Computed values

Within DFT-PBEsol, a rhenium–hydrogen defect pair (Re_Mo–H_i) in 2H-MoS2 (2H polytype, lattice fixed to experiment, defect charge 0, point group Cs) is found to have a H–S bond length at the defect of 1.433 Å.
A loss peak (mostly the symmetric C-H stretch of CH3 bonded to N) in the infrared difference spectrum (after less before, reacting groups only, field normal to the surface, 20 cm-1 line width) of the step O-H* + O-SiMe2(NMe2)* → (O)2SiMe2* + HNMe2 (earlier: SiMe2(NMe2)2 binds at O-H and loses NMe2 as HNMe2) on hydroxylated α-Al2O3(0001) surface with 15.3 bridging OH groups per nm² (A_cell = 1.4 nm²) was studied in r2SCAN+rVV10 (remark: not checked against measurements; the product may have lower forms), where its decrease in IR intensity per cell (single-line equivalent, matched by peak height) equals 150 km/mol.